Computed values

At the MS-B86bl level, tetragonal zirconia (+1% [001] uniaxial strain) shows an E(ε) − E(0) of 0.641 meV per atom and a uniaxial stress (+ tensile, − compressive) of 2.242 GPa.
According to HSE06+D3(BJ), HfZrSSe2Te (space group P1) (remark: doubtful: the gap is so narrow that the bands may be crossed or inverted) has a computed E_gap of 0.12 eV.
According to HSE06 hybrid DFT, rhombohedral perovskite lanthanum aluminate (-3% biaxial strain parallel to (0001)) has a computed minimum direct energy gap of 4.901 eV. Measurements on unstrained LaAlO3 (perovskite, R-3c) find a band gap of 5.6 eV.
At the r2SCANh level, Au₂CdSiTe₄ (space group I4̄2m) shows a computed minimum direct energy gap of 0.402 eV.
At the MACE-MPA-0 (machine-learned potential) level, Cu2CdSnTe4 (space group I-42m) shows a volume per atom of 31.2 Å³/atom.
At the PET-OMAD-S (machine-learned potential) level, Cs₂PtC₂ (space group P3̄m1) shows a formation energy from the elements of -0.05 eV atom⁻¹.
According to r2SCAN+rVV10, Rh₃Sb (space group I4/mmm) has a density of states within about 0.2 eV of the Fermi energy of 1.376 states/eV per atom and a Fermi velocity averaged over the Fermi surface of 2.424 10⁵ m/s.
At the optB88-vdW level, WReS3Te (space group P3m1) (+3.38% shear strain between [0001] and [1-100]) shows a computed E_gap of 0.00 eV.
At the r2SCAN meta-GGA level, TlSrSCl (space group R3m) shows a computed E_gap of 3.10 eV.
According to PET-OMat-S (machine-learned potential), TiPt₂ (space group I4/mmm) (remark: without LO-TO splitting) has a highest phonon wavenumber at q = 0 (without LO–TO splitting) of 184 1/cm.
At the DFT (PBEsol) level, Ga3Al4P6Sb (space group R3m) shows a Debye temperature derived from elastic moduli of 412.9 K.
According to SevenNet-l3i5+D3(BJ) (machine-learned potential), KNa2P (space group Fm-3m) has a volume per atom of 22.1 Å³/atom.